First-principles data

TiNi (nickel titanium) in P-6m2, #187, 7.5 GPa | rSCAN | calculated energy band gap: 0.00 eV [expt.: TiNi (phase not stated) at ambient pressure: band gap = 0 eV (metallic, no gap)]